Calculated properties

Within N12, ordered YSc₁.₅Ga₀.₅N₃ (C2/m, No. 12) is found to have a shear modulus (Hill average) of 124.6 GPa, a Young's modulus (Hill average) of 306.2 GPa and a Poisson's ratio (Hill average) of 0.229.
Within DFT-HSE06, Al substituting for Zn (site 6 of 7) in CdZn7Te8 (Cm) (1 in 21) (remark: doubtful: it includes the strain energy of another functional's geometry) is found to have a substitution energy of 1.59 eV.
Substitutional O on the N site (O_N) (next to 3 Mo and 3 W) in WMo₂CrN₄ (P6̄m2, No. 187) (sublattice concentration 1/16) was studied in DFT-r2SCAN, where its substitution energy equals -0.44 eV.
Substitutional Al on the B site (Al_B) (6-fold site) in IrB₃ (P6₃/mmc, No. 194) (sublattice concentration 1/54) was studied in r²SCAN+D3(BJ), where its density of states within about 0.4 eV of the Fermi level equals 0.384 states/eV per atom.
The (100) face of ordered In₀.₄Al₀.₆P₀.₄As₀.₆ (C2, No. 5) (9.1 Å thick film) was studied in DFT-r2SCAN, where its electron affinity equals 3.52 eV.
The (100) face of BaPt₂Al₂ (P4/nmm, No. 129) (8.9 Å thick film) was studied in DFT-r2SCAN, where its work function equals 3.28 eV.
The (010) face of TaWMo₂ (Immm, No. 71) (6.7 Å thick film) was studied in r²SCAN+SOC, where its density of states within about 0.2 eV of the Fermi level equals 0.965 states/eV per atom.
Within WC, the (010) surface of CdTe (Pbca) (13.8 Å film) is found to have a calculated band gap of 1.40 eV. In experiments on bulk CdTe (sphalerite, F-43m), the band gap is 1.5 eV (at Γ).
Ba₂SnBi₂ (Immm, No. 71) was studied in DFT-r2SCAN, where its energy of formation equals -0.85 eV per atom.
TiAu2Cu (P4/mmm) was studied in PET-OMat-S (machine-learned potential) (remark: without LO-TO splitting), where its top optical phonon equals 201 cm⁻¹.
Within mBEEF, Y₃LuSi₄ (Cm, No. 8) is found to have a density of states within about 0.4 eV of the Fermi level of 0.538 states/eV per atom.
Substitutional Ge on the Ga site (Ge_Ga) (site 4 of 4) in ordered Ga₀.₈Al₀.₂As₀.₂Sb₀.₈ (R3m, No. 160) (doped with 25% germanium) was studied in LAK, where its density of states within about 0.4 eV of the Fermi level equals 0.200 states/eV per atom.